Computed values

crystal & system & method & remark & result \\
\hline
clean Mo(110) surface & surface Mo atom (bonded to 10 Mo, and to Mo and Cl of the adsorbate; 0.1 Å above the adsorbate-free surface's top heavy atom; one of 2 alike) beside reacted MoOCl4 (split into ClMoO (on Mo) and 3 × Cl (on Mo)), coverage = 0.89/nm2 & RPBE ΔSCF on r2SCAN+rVV10 geometries & its lab check passed, but had no case like this; other products may be lower & Mo 3d5/2 core-level binding energy (CLBE, Fermi-level reference, aligned to one measured peak) 227.83 eV; molybdenum 3d5/2 core-electron binding energy shift (ΔCEBE) from the same level in the substrate -0.07 eV \\
ferroelectric orthorhombic HfO$_2$ & P$_{i}$ defect & DD-RSH-CAM & - & shortest P–O separation, defect charge +5 1.67 Å; shortest P–O separation, defect charge +3 1.55 Å; shortest P–O separation, defect charge +1 1.61 Å; shortest P–O separation, defect charge -1 1.68 Å; shortest P–Hf separation, defect charge -3 2.38 Å \\